| Formula | Symmetry | Method | Remark | Energy of mixing from Au and In in the Im-3m structure [meV/atom] |
|---|---|---|---|---|
| In₃Au | Fm3̄m, #225 | PET-OMAD-S (machine-learned potential) | doubtful: the cell and its end members may not have kept one structure | -16.28 |
| InAu | Pm-3m | RPA@r²SCAN | - | -144.4 |